{"formula": "rhombohedral GeCrTe3", "sg": "R-3", "case": "two-dimensional (2D) nanosheet, thickness of 2 layers", "xc": "rev-vdW-DF2", "IP [eV]": 5.14}